Calculated properties

2H-WSSe (space group P63mc) was studied in rev-vdW-DF2, where its cell volume per atom equals 19.2 A^3/atom.